First-principles data

* atomic Si adsorbed on Si-terminated C49-TiSi2(021) (axes a < c < b): RPBE//rev-vdW-DF2 (remark: the same calculation in rev-vdW-DF2 missed its lab check) formation energy relative to SiH₄(g) and H₂(g) 0.00 eV
* BH2 adsorbed on Ir(111) precovered with 7.8 F per nm², 1.03 nm² cell: RPBE//rev-vdW-DF2 (remark: the same calculation in rev-vdW-DF2 missed its lab check on clean surfaces) formation energy relative to BH₃(g) and H₂(g) -1.69 eV, E_ads − E_ads(clean surface), positive if weaker 0.06 eV
* interstitial O in a-InGaZnO₄ cooled at a rate of 3 K ps⁻¹, at a site where it rests at charge 0 as a peroxide ion, with O bonded to Zn at 2.05 Å, In at 2.24 Å, In at 2.26 Å, and O bonded to In at 2.13 Å, In at 2.17 Å, Fermi level at the conduction band minimum, against ½O2: DD-PBE0 (remark: a learned potential made the glass; not checked against measurements, and a related check on crystals missed; one site in one model; includes a lasting rearrangement of the glass) E^f (q = -2) -1.69 eV
* NCH₂CHN/NiAl(110) with mixed Al/Ni termination: r²SCAN+rVV10//rev-vdW-DF2 (remark: the same calculation in rev-vdW-DF2 missed its lab check) ΔE_form with NH₃, CH₄ and H₂ gases as the energy reference 2.84 eV
* SiC* on Si-terminated CoSi₂(111): optB88-vdW//rev-vdW-DF2 (remark: the same calculation in rev-vdW-DF2 missed its lab check) ΔE_form with CH₄, SiH₄ and H₂ gases as the energy reference 2.26 eV
* Y on Al's site near the interface of amorphous Al2O3 on amorphous In3GaZn2O8, 0.5 Å into the amorphous In3GaZn2O8 from interface 1, at a site bonded to 5 O, Fermi level at the VBM of amorphous In3GaZn2O8, against hcp Y and fcc Al: HSE06 (remark: one site in one model; a hybrid's energy for a metal is a doubtful reference; not checked against measurements) defect formation energy E_f for q = 0 -0.53 eV
* F interstitial in amorphous In-Ga-Zn-O (In:Ga:Zn = 1:1:4), at a site where it rests at charge -1 as a fluoride ion, with F bonded to Ga at 2.00 Å, Zn at 2.14 Å, Zn at 2.50 Å, Fermi level at the conduction band minimum, against ½F2: HSE06 (relaxed in HSE06) (remark: a learned potential made the glass; not checked against measurements; one site in one model) E^f (q = -1) -3.11 eV
* Cp adsorbed on Co(0001): rev-vdW-DF2 (remark: this method missed its lab check) formation energy relative to CH₄(g) and H₂(g) 4.25 eV
* BO on Mo(111): RPBE//rev-vdW-DF2 (remark: the same calculation in rev-vdW-DF2 missed its lab check) ΔE_form with BH₃, H₂O and H₂ gases as the energy reference -2.28 eV
* CH₃C(CH₂)CH₂ on Cu(111): rev-vdW-DF2 (remark: this method missed its lab check) formation energy relative to CH₄(g) and H₂(g) 3.43 eV
* Al(pentane-2,4-dionato)(CH₃) adsorbate on RhAl(110) with mixed Al/Rh termination, acac: acetylacetonate: optB88-vdW//rev-vdW-DF2 (remark: the same calculation in rev-vdW-DF2 missed its lab check) formation energy relative to Al(s), CH₄(g), H₂O(g) and H₂(g) 1.88 eV
* interstitial F in amorphous In-Ga-Zn oxide (In:Ga:Zn = 5:1:6), at a site where it rests at charge -1 as a fluoride ion, with F bonded to Zn at 2.06 Å, Zn at 2.10 Å, Fermi level at the conduction band minimum, against ½F2: HSE06 (remark: a learned potential made the glass; not checked against measurements; one site in one model) E^f (q = -1) -2.79 eV
* interstitial H near the interface of Al2O3 on Al0.25Ga0.75N(0001), 2.4 Å into the amorphous Al2O3 from interface 1, the Ga face, (0001), of Al0.25Ga0.75N against Al2O3, bonded to 1 O at charge +1, bonded to 3 Al at charge -1, Fermi level at the VBM of Al0.25Ga0.75N, against H2 molecules: r2SCAN (remark: one site in one model; its depth differs with its charge; not checked against measurements) defect formation energy E_f for q = +1 -1.68 eV
* N_O defect in amorphous Ga₂O₃, at an O site originally bonded to Ga at 1.82 Å, Ga at 1.84 Å, Ga at 1.89 Å, Fermi level at the conduction band minimum, against ½N2 and ½O2: HSE06 (remark: a learned potential made the glass; not checked against measurements, and a related check on crystals missed; one site in one model) E^f (q = +1) 5.68 eV, E^f (q = -1) 3.26 eV
* CH₂C(O)CHC(C)O on Ru(101̄1): optB88-vdW//rev-vdW-DF2 (remark: the same calculation in rev-vdW-DF2 missed its lab check) ΔE_form with CH₄, H₂O and H₂ gases as the energy reference 4.40 eV
* F dopant at the O site of amorphous In-Ga-O with cation ratio In:Ga = 2:1, at an O site originally bonded to Ga at 1.92 Å, Ga at 1.93 Å, In at 2.12 Å, In at 2.17 Å, Fermi level at the conduction band minimum, against ½F2 and ½O2: HISS (remark: a learned potential made the glass; not checked against measurements; one site in one model) E^f (q = +1) -0.42 eV, E^f (q = -1) 1.68 eV
* CF₂C(O)CC(CF₃)O on Rh(211): r²SCAN+rVV10//rev-vdW-DF2 (remark: the same calculation in rev-vdW-DF2 missed its lab check; the slab's lower magnetic state isn't used) formation energy with H₂O(g), CH₄(g), HF(g) and H₂(g) as reference species 8.79 eV
* H interstitial in amorphous In-Ga-Zn-O (In:Ga:Zn = 1:3:6), mean over sites, Fermi level at the conduction band minimum, against ½H2: r2SCAN (remark: a learned potential made the glass; not checked against measurements) E^f (q = +1) -0.68 eV, formation energy of the defect with charge -1 (non-hydride configurations excluded at charge -1) 0.91 eV
* Ti(N(CH3)2)Cl adsorbed on Al-terminated γ-TiAl(110): optB88-vdW//rev-vdW-DF2 (remark: the same calculation in rev-vdW-DF2 missed its lab check) E_form (ref. Ti(s), CH₄(g), NH₃(g), HCl(g), H₂(g)) -1.58 eV
* interstitial H in amorphous In-Ga-Zn oxide (In:Ga:Zn = 2:1:3), mean over sites, Fermi level at the conduction band minimum, against ½H2: r2SCAN (remark: a learned potential made the glass; not checked against measurements; some of its traps are shallow in r2SCAN, and may ionise in a larger cell) E^f (q = -1) 0.89 eV
* near-interfacial V_O in an amorphous Al₂O₃/InGa₃Zn₂O₈ bilayer, both layers amorphous, 0.8 Å into the amorphous InGa3Zn2O8 from interface 2, at a site bonded to 1 Al + 2 Ga, Fermi level at the VBM of amorphous InGa3Zn2O8, against O2 molecules: HISS (remark: one site in one model; a lower structure may be missing; not checked against measurements) defect formation energy E_f for q = +2 -3.62 eV
* MoO(OH) adsorbed on the (110) facet of tetragonal-phase MoSi₂ terminated by molybdenum and silicon: RPBE//rev-vdW-DF2 (remark: the same calculation in rev-vdW-DF2 missed its lab check) formation energy with Mo(s), H₂O(g) and H₂(g) as reference states -0.68 eV
* CH3C(CH2)N adsorbed on Al-terminated θ-CuAl2(001): optB88-vdW//rev-vdW-DF2 (remark: the same calculation in rev-vdW-DF2 missed its lab check) ΔE_form with CH₄, NH₃ and H₂ gases as the energy reference 1.60 eV
* F_O defect in a-In-Ga-Zn-O with a cation ratio of In:Ga:Zn = 4:2:3, at an O site originally bonded to Zn at 1.94 Å, In at 2.12 Å, In at 2.24 Å, In at 2.28 Å, Fermi level at the conduction band minimum, against ½F2 and ½O2: r2SCAN (remark: a learned potential made the glass; not checked against measurements; one site in one model) E^f (q = +1) -1.26 eV